Simulation summary

| crystal | symmetry | system | functional | remark | result | experiment |
|---|---|---|---|---|---|---|
| BaLa2FeO5 | I4/mcm | - | DFT (PBE) | - | total magnetic moment per atom 0.44 μ_B/atom | - |
| Mn2CdO3 | #44 | start: HSE06 | DFT (HSE06) | - | HSE06 starting-point band gap for G0W0 0.99 eV | - |
| CaB4 | #127 | - | DFT (PBE) | - | volume 10.5 Å^3/atom | - |
| Al2FeO4 | #141 | - | DFT (r2SCAN) | - | calculated band-gap energy 0.76 eV | - |
| NaMgN | P4/nmm | - | r2SCAN+rVV10 | - | volume 13.4 Å^3/atom | - |
| ordered Li3Sn0.5Si0.5 | #160 | - | a learned potential, on a structure that the potential relaxed and DFT didn't | - | mean atomic volume of the structure optimised with a machine-learned potential and not with DFT 15.94 Å^3/atom; energy of formation ΔEf from a machine-learned interatomic potential at the geometry optimized with that potential rather than DFT -0.276 eV per atom; MLP-predicted formation energy with respect to competing phases for a structure relaxed by the MLP only, without DFT 79 meV/atom | - |
| NaScSe2 | Pmmn | - | DFT (r2SCAN) | - | formation energy per atom -1.80 eV per atom | - |
| SiB4CO6 | F-43m | - | hybrid DFT (HSE06) | - | calculated band-gap energy 5.63 eV | - |
| Ho2(BF4)3F3 | C2 | - | hybrid DFT (HSE06) | 4f levels left out | calculated minimum direct band gap 9.29 eV | - |
| AuBaO2Br | #40 | - | r2SCAN+rVV10 | - | total magnetic moment per atom 0.00 μ_B/atom | - |
| CaBe2AsP | P3m1 | - | DFT (r2SCAN) | - | calculated band-gap energy 0.92 eV | - |
| Gd2CSe | #166 | - | DFT (r2SCAN) | - | bulk elastic modulus 98 GPa | - |
| LiBr | #216 | - | r2SCAN+rVV10 | - | calculated band-gap energy 5.61 eV | LiBr (NaCl structure, Fm-3m): band gap = 7.95 eV |
| ZnBeS2 | P3m1 | - | vdW-DF3-opt2 | - | volume 16.9 Å^3/atom | - |
| V6SbTe | #200 | - | DFT (r2SCAN) | - | volume 14.6 Å^3/atom | - |
| PrRbTe4 | #125 | - | DFT (r2SCAN) | - | crystal density 5.41 g cm⁻³ | - |
| TlBaO2Br | Cmcm | - | hybrid DFT (HSE06) | - | calculated band-gap energy 1.36 eV | - |
| Bi2SnGa2 | #166 | - | DFT (r2SCAN) | - | volume 32.9 Å^3/atom | - |
| Fe2BaTe4 | #87 | - | r2SCAN+rVV10 | - | crystal density 5.84 g cm⁻³; energy above the lowest-energy combination of other phases 36 meV/atom; cohesive energy 3.80 eV per atom | - |
| TaKTe2 | #166 | - | DFT (r2SCAN) | - | crystal density 6.80 g cm⁻³; electronic DOS g(EF) 0.42 per eV per atom | - |
| Li3BiO4 | I4/mmm | - | DFT (r2SCAN) | - | energy above the lowest-energy combination of other phases 19 meV/atom | - |
| LiNbI2Br4 | C2/m | - | HSEsol | - | formation energy per atom -0.98 eV per atom | - |
| Gd3Pt4Se | P4/mmm | - | DFT (r2SCAN) | - | crystal density 12.97 g cm⁻³; energy above the lowest-energy combination of other phases 35 meV/atom; cohesive energy 6.01 eV per atom; electronic DOS g(EF) 0.28 per eV per atom | - |
| Fe2Be3Ga | R-3m | - | DFT (r2SCAN) | - | calculated band-gap energy 0.00 eV | - |